compound & symmetry & system & functional & remark & energy of formation [eV] \\
\hline
Ge7Si4C & Cm, No. 8 & neutral H_i center, 36-atom simulation cell, with respect to the elemental phases & DFT (r2SCAN) & - & -0.6 \\
HfCs2F4Cl2 & C2/m, No. 12 & neutral V_F center, 36-atom simulation cell, with respect to the elemental phases & DFT (r2SCAN) & - & 6.7 \\
VMnInF6 & P312, No. 149 & neutral O_i center, 27-atom simulation cell, with respect to the elemental phases & DFT (r2SCAN) & doubtful: the reference from which the result counts may be unsound & -2.1 \\
TaZr2HfSe8 & C2/m, No. 12 & neutral V_Se center (site 1 of 4), 24-atom simulation cell, with respect to the elemental phases & BEEF-vdW & doubtful: it includes the strain energy of another functional's geometry & 3.4 \\